Compound; Case; Functional; Remark; Result
bare Cu(111); "tricarbonyl(trimethylenemethane)ruthenium adsorbed on a full inhibitor layer of butanoic acid (bound by nPrCOOH → C4H7O2* + ½ H2; 6.1 per nm²), 1.48 nm² cell, gas at 10 Pa"; transition-state theory on r²SCAN+rVV10; "not checked against measurements; with estimated vibrations"; log10 of the equilibrium fractional coverage by the intact molecule, ignoring reactions (250 °C) -10.6
amorphous HfO2 with 6.7 OH per nm²; "tetrakis(dimethylamido)hafnium adsorbed on a full inhibitor layer of imidazole (bound by imidazole + OH* → C3H3N2* + H2O; 3.3 per nm²), 1.19 nm² cell, gas at 10 Pa"; transition-state theory on r²SCAN+rVV10; "not checked against measurements; one patch of a glass that a learned potential made; with estimated vibrations"; log10 of the equilibrium fractional coverage by the intact molecule, ignoring reactions (250 °C) -4.3
W (110), bare; "TaCl5 adsorbed on a full inhibitor layer of aniline (bound by aniline → C6H6N* + ½ H2; 2.7 per nm²), surface cell area 1.48 nm², p = 10 Pa"; transition-state theory on r²SCAN+rVV10; "not checked against measurements; with estimated vibrations"; log10 of the equilibrium fractional coverage by the intact molecule, ignoring reactions (400 °C) -5.0
amorphous SiO2 with 4.1×10¹⁴ OH/cm²; "(1,3-cyclohexadiene)(methylcyclopentadienyl)iridium adsorbed on a full inhibitor layer of (dimethylamino)trimethylsilane (bound by SiMe3(NMe2) + H* → SiC3H9* + C2H7N; 2.8 per nm²), surface cell area 1.45 nm², p = 10 Pa"; transition-state theory on HSE06-D3(BJ)//r²SCAN+rVV10; "not checked against measurements; one patch of a glass that a learned potential made; the slab has a lower form; with estimated vibrations"; log10 of the equilibrium fractional coverage by the intact molecule, ignoring reactions (250 °C) -8.7
Ru (0001), bare; "tetrakis(dimethylamido)hafnium adsorbed on a full inhibitor layer of butylsilane (bound by SiH3(nBu) → SiC4H10* + H2; 6.3 per nm²), less one molecule per cell,, surface cell area 1.57 nm², p = 10 Pa"; transition-state theory on r²SCAN+rVV10; "not checked against measurements; the reference layer relaxed to a lower form; with estimated vibrations"; log10 of the equilibrium fractional coverage by the intact molecule, ignoring reactions (250 °C) -10.1
clean a-Al2O3 surface; tricarbonyl(trimethylenemethane)ruthenium adsorbed, surface cell area 1.11 nm², p = 10 Pa; transition-state theory on rev-vdW-DF2//r²SCAN+rVV10; "this method missed its lab check on desorption; one patch of a glass that a learned potential made; the adsorbed molecule has a nearly broken bond"; log10 of the equilibrium fractional coverage by the intact molecule, ignoring reactions (250 °C) -3.6
TiN (100), bare; "bis(acetylacetonato)dioxomolybdenum adsorbed on a full inhibitor layer of aniline (bound by aniline → C6H6N* + ½ H2; 4.5 per nm²), less one molecule per cell,, surface cell area 1.78 nm², p = 10 Pa"; transition-state theory on optB88-vdW//r²SCAN+rVV10; "not checked against measurements; it binds more strongly between the inhibitors; its electronic state is in doubt; rates may be too high at low temperature; with estimated vibrations"; log10 of the equilibrium fractional coverage by the intact molecule, ignoring reactions (250 °C) -4.7
Mo (110), bare; "MoF6 adsorbed on a full inhibitor layer of bis(dimethylamino)dimethylsilane (bound by SiMe2(NMe2)2 → SiC6H17N2* + ½ H2; 2.0 per nm²), surface cell area 1.54 nm², p = 10 Pa"; transition-state theory on r²SCAN+rVV10; "not checked against measurements; the adsorbed precursor is ionized, so this holds only at about one per cell; with estimated vibrations"; log10 of the equilibrium fractional coverage by the intact molecule, ignoring reactions (400 °C) 0.0
Pt (111), bare; (1,3-cyclohexadiene)(p-cymene)ruthenium adsorbed, surface cell area 1.07 nm², p = 10 Pa; transition-state theory on rev-vdW-DF2//r²SCAN+rVV10; "this method missed its lab check on desorption; crowded by its periodic images; its electronic state is in doubt; the adsorbed molecule has a nearly broken bond"; log10 of the equilibrium fractional coverage by the intact molecule, ignoring reactions (250 °C) 0.0
hydroxylated m-ZrO2(-111) with 4.5 nm⁻² bridging OH, after O-H* + MoOF4 → O-MoOF3* + HF; H2 adsorbed, surface cell area 1.33 nm², p = 10 Pa; transition-state theory on r²SCAN+rVV10; "not checked against measurements; includes a rearrangement of the surface"; log10 of the equilibrium fractional coverage by the intact molecule, ignoring reactions (250 °C) -9.1
a-MoO3 with 4.1 OH/nm² (Mo native oxide model); "bis(ethylcyclopentadienyl)ruthenium adsorbed on a full inhibitor layer of 3-hexyne (bound by hexyne + H* → C6H11*; 2.7 per nm²), surface cell area 1.46 nm², p = 10 Pa"; transition-state theory on r²SCAN+rVV10; "not checked against measurements; one patch of a glass that a learned potential made; with estimated vibrations"; log10 of the equilibrium fractional coverage by the intact molecule, ignoring reactions (250 °C) -8.6
(2×1)-reconstructed Si(100) with each dimer capped by one NH2 and one H (NH2 groups all on the same side of the row); RuO4 adsorbed, surface cell area 1.18 nm², p = 10 Pa; transition-state theory on optB88-vdW//r²SCAN+rVV10; "not checked against measurements; a lower, reacted state exists; an electron probably moves on adsorption"; log10 of the equilibrium fractional coverage by the intact molecule, ignoring reactions (250 °C) -3.7
amorphous Ta2O5 with 4.7 OH per nm², carrying the product of Ru(PhEt)(Et-chd) → RuC8H12* + C8H10* (and then C8H10 leaves to the gas); H2 adsorbed, surface cell area 1.27 nm², p = 10 Pa; transition-state theory on rev-vdW-DF2//r²SCAN+rVV10; "not checked against measurements; includes a rearrangement of the surface; one patch of a glass that a learned potential made; the precursor's own reaction is doubtful; the slab has a lower form"; log10 of the equilibrium fractional coverage by the intact molecule, ignoring reactions (250 °C) -9.4
amorphous TiO2 with 4.1 OH per nm², carrying the product of Ru(acac)2(CO)2 → Ru(acac)2(CO)* + CO; H2 adsorbed, 1.46 nm² cell, gas at 10 Pa; transition-state theory on HSE06-D3(BJ)//r²SCAN+rVV10; "not checked against measurements; one patch of a glass that a learned potential made"; log10 of the equilibrium fractional coverage by the intact molecule, ignoring reactions (250 °C) -8.0
wurtzite CoO(0001) with 5.7 bridging OH per nm² (a model of native cobalt oxide); "tricarbonyl(trimethylenemethane)ruthenium adsorbed on a full inhibitor layer of ethanol (bound by EtOH + OH* → C2H5O* + H2O; 5.7 per nm²), surface cell area 1.40 nm², p = 10 Pa"; transition-state theory on HSE06-D3(BJ)//r²SCAN+rVV10; "not checked against measurements; with estimated vibrations"; log10 of the equilibrium fractional coverage by the intact molecule, ignoring reactions (250 °C) -10.9
Si0.5Ge0.5(100):OH,H with OH on Si and H on Ge in each dimer, alternating sides along the row; "tetrakis(dimethylamido)hafnium adsorbed on a full inhibitor layer of (dimethylamino)trimethylsilane (bound by SiMe3(NMe2) + H* → SiC3H9* + C2H7N; 3.3 per nm²), less one molecule per cell,, surface cell area 1.22 nm², p = 10 Pa"; transition-state theory on r²SCAN+rVV10; "not checked against measurements; one random arrangement of the alloy; with estimated vibrations"; log10 of the equilibrium fractional coverage by the intact molecule, ignoring reactions (250 °C) -8.5
amorphous Si3N4 with 4.3 NH2 and 4.3 NH per nm²; "(cyclopentadienyl)tris(dimethylamido)hafnium adsorbed on a full inhibitor layer of octylphosphonic acid (bound by OctPO3H2 + NH2* → PC8H18O3* + NH3; 4.3 per nm²), 1.16 nm² cell, gas at 10 Pa"; transition-state theory on rev-vdW-DF2//r²SCAN+rVV10; "not checked against measurements; one patch of a glass that a learned potential made; the slab has a lower form; with estimated vibrations"; log10 of the equilibrium fractional coverage by the intact molecule, ignoring reactions (250 °C) -10.8
hydroxylated hexagonal La2O3(0001), with 10.0 OH per nm²; (cyclopentadienyl)tris(dimethylamido)hafnium adsorbed, 1.20 nm² cell, gas at 10 Pa; transition-state theory on rev-vdW-DF2//r²SCAN+rVV10; "not checked against measurements; includes a rearrangement of the surface; the slab has a lower form; the surface has many forms, and lower ones may exist"; log10 of the equilibrium fractional coverage by the intact molecule, ignoring reactions (250 °C) -9.9
bare Ir(111); "HfCl4 adsorbed on a full inhibitor layer of aniline (bound by aniline → aniline*; 1.3 per nm²), less one molecule per cell,, 1.59 nm² cell, gas at 10 Pa"; transition-state theory on rev-vdW-DF2//r²SCAN+rVV10; "not checked against measurements; a better pose may have been missed; with estimated vibrations"; log10 of the equilibrium fractional coverage by the intact molecule, ignoring reactions (250 °C) 0.0
Co(0001), with a full layer of H in fcc hollows; bis(ethylcyclopentadienyl)ruthenium adsorbed, 0.84 nm² cell, gas at 10 Pa; transition-state theory on rev-vdW-DF2//r²SCAN+rVV10; "not checked against measurements; another reaction may be faster; crowded by its periodic images"; log10 of the equilibrium fractional coverage by the intact molecule, ignoring reactions (250 °C) -5.2
bare cubic TaN(100), distorted; "MoCl5 adsorbed on a full inhibitor layer of pyridine (bound by pyridine → C5H4N* + ½ H2; 5.2 per nm²), 1.54 nm² cell, gas at 10 Pa"; transition-state theory on optB88-vdW//r²SCAN+rVV10; "not checked against measurements; each molecule is taken to wait as the bound ion; the adsorbed precursor is ionized, so this holds only at about one per cell; the ideal slab's distortion is peculiar to this cell; the reference layer relaxed to a lower form; with estimated vibrations"; log10 of the equilibrium fractional coverage by the intact molecule, ignoring reactions (400 °C) 0.0
AlN(0001), with NH2 on three in four of the top Al atoms and NH3 on the rest, carrying the product of RuCpEt(CO)2 → Ru(C5H5)Et(CO)* + CO; H2 adsorbed, surface cell area 1.00 nm², p = 10 Pa; transition-state theory on rev-vdW-DF2//r²SCAN+rVV10; "not checked against measurements; the polar slab has an unscreened field; the precursor's own reaction is doubtful"; log10 of the equilibrium fractional coverage by the intact molecule, ignoring reactions (250 °C) -7.0